Computed values

A Ga atom (bonded to 5 O; 3.45 Å from the defect) at an O vacancy (charge 0; the missing O was bonded to 3 In and 1 Zn; nearest metals Zn at 1.7 Å, In at 1.8 Å, In at 2.6 Å, In at 3.1 Å and In at 3.3 Å) in a-InGaZnO₄ (cooling rate 3 K/ps) was studied in LAK on r2SCAN geometries (remark: such values missed their lab check; a learned potential made the glass), where its gallium-71 quadrupolar coupling C_Q equals 17.6 MHz.

Within HSE06 on r2SCAN geometries, a Ga atom (bonded to 4 O at 1.80 to 1.91 Å) in amorphous Ga₂O₃ (a-Ga₂O₃) (quenched sample no. 2, free of defects) (remark: such values missed their lab check; a learned potential made the glass) is found to have a gallium-71 quadrupolar coupling C_Q of -26.8 MHz.

A Ga atom (bonded to 4 O; 3.56 Å from the defect) at an O vacancy (charge 0; the missing O was bonded to 1 In, 1 Ga and 1 Zn; nearest metals Zn at 1.7 Å, In at 2.0 Å, Ga at 2.6 Å, Zn at 3.2 Å and Ga at 3.6 Å) in amorphous 1:3:2 indium-gallium-zinc oxide was studied in HSE06 on r2SCAN geometries (remark: such values missed their lab check; a learned potential made the glass), where its gallium-71 quadrupolar coupling C_Q equals 15.9 MHz.

Within r²SCAN, a Ga atom (bonded to 5 O; 3.21 Å from the defect) at interstitial H (charge -1; as a hydroxyl; nearest metals Ga at 2.3 Å, Ga at 2.4 Å, In at 2.6 Å, Ga at 2.8 Å and Ga at 3.0 Å) in a-In-Ga-O (cation ratio In:Ga = 1:5) (remark: such values missed their lab check; a learned potential made the glass; metals trap two of the electrons, and in HSE06 such forms are almost never as stable as charge +1; the sign means little, as η is near 1) is found to have a gallium-71 quadrupolar coupling C_Q of -13.8 MHz and an EFG tensor asymmetry of 0.97.